formula  case  theory  remark  result
α-cristobalite SiO₂(101) surface with a single-silanol density of 4.9 nm⁻²  reaction O-SiH3* + H2O2 → O-SiH2(OOH)* + H2 (co-reactant's ligand exchange; following O-H* + SiH3(NiPr2) → O-SiH3* + HNiPr2; the grafted Si is bonded to one O of the surface), slab model with a 1.63 nm² lateral cell  r2SCAN+rVV10  this method missed its lab check on barriers; a lower path may exist  activation barrier (from the adsorbed state) 1.20 eV; transition-state energy (relative to the separated reactants) 0.47 eV; reverse barrier (from the adsorbed products) 1.62 eV
β-Ga₂O₃(010) slab with a fluorinated surface holding 11.6 F per nm²  ligand transfer F* + SiCl4 → Cl* + SiFCl3, which hands Cl to a top Ga atom (originally bonded to 3 F and 2 O; already with 2 Cl in place of as many F), periodic surface cell, 1.37 nm² in area  RPBE//r2SCAN+rVV10  r2SCAN+rVV10 missed its lab check on barriers; the surface is metastable, as it has a lower form  activation barrier (from the adsorbed state) 2.20 eV; transition-state energy (relative to the separated reactants) 2.86 eV; overall barrier (largest rise from any state to a later one, desorption included) 2.86 eV